DFT results

With r2SCAN meta-GGA, we obtain for an O atom (bonded to 1 In and 2 Zn; 3.23 Å from the defect) at interstitial H (charge -1; as H on metal; nearest metals In at 1.7 Å, In at 3.0 Å, Ga at 3.2 Å, In at 3.3 Å and Zn at 3.6 Å) in low-density amorphous InGaZnO4 (4.75 g/cm³) (remark: not checked against measurements; a learned potential made the glass; usually not the lowest form at this charge; without the cell's charged background, about 0.2 eV higher per unit of positive charge; with the core hole its sign may differ) an initial-state O 1s binding-energy shift (relative to its element's mean in the defect-free film) of -0.45 eV and an initial-state O 1s binding-energy shift (relative to the same atom without the defect) of 0.00 eV.
Calculations on the reaction [C2H3O2]* + MoO2Cl2 → Cl* + [C2H3O2]MoO2Cl at a full inhibitor layer of acetic acid (bound by AcOH + OH* → C2H3O2* + H2O; 0.7 per nm²) on methyl-terminated amorphous SiO2 with residual OH (2.8 Si-CH3 and 1.4 OH per nm²), a model of SiOCH (simulation cell cross-section 1.45 nm²) with HSE06-D3(BJ)//r²SCAN+rVV10 (remark: not checked against measurements; an unconfirmed saddle; one patch of a glass that a learned potential made; the slab may have a lower form) yield a transition-state energy (relative to the separated reactants) of 0.79 eV and an activation barrier (from the adsorbed state) of 1.44 eV.